Calculated properties

LDA predicts that a neutral palladium vacancy (VPd) in intermetallic PdZn<sub>5</sub> in P-62m, #189 (36-atom cell) has a density of states within about 0.4 eV of the Fermi level of 0.259 states/eV per atom. r²SCAN predicts that the (110) facet of vanadium tungsten silicide (VW<sub>2</sub>Si<sub>6</sub>) in I4/mmm, #139 (4.5 Å film) has a density of states within about 0.2 eV of the Fermi level of 0.735 states/eV per atom. PBEsol predicts that a neutral Al vacancy (site 4 of 5) in ScAl5N6 in P3m1 (48-atom cell, from the pure elements) (remark: doubtful) has a defect formation energy of 9.15 eV. r²SCAN gives neutral interstitial boron (B<sub>i</sub>) in intermetallic Mn<sub>2</sub>ZnGa in P4/mmm, #123 (32-atom cell) a largest shift of a host atom of 0.208 Å. HSE06 gives the (010) facet of In<sub>3</sub>Ga<sub>2</sub>P<sub>3</sub>Sb<sub>2</sub> in Cm, #8 (6.3 Å film) a mean distance to the nearest neighbour of 2.491 Å, a distance between the film's outermost nuclei of 5.236 Å and a shortest distance between two atoms of 2.330 Å. PBEsol predicts that the (100) facet of intermetallic LaNb<sub>2</sub>Al<sub>4</sub> in I4/mmm, #139 (10.5 Å film) has a surface energy of 1.69 J/m². HSE06 predicts that the (001) facet of vanadium boride (VB) in Pnma, #62 (8.5 Å film) (remark: doubtful: it includes the strain energy of another functional's geometry) has a surface energy of 4.46 J/m². HSE06 predicts that neutral antisite platinum on the titanium sublattice (PtTi) (13-fold site) in titanium platinum germanide (Ti<sub>6</sub>PtGe<sub>2</sub>) in P-62m, #189 (27-atom cell) has a density of states within about 0.4 eV of the Fermi level of 0.647 states/eV per atom.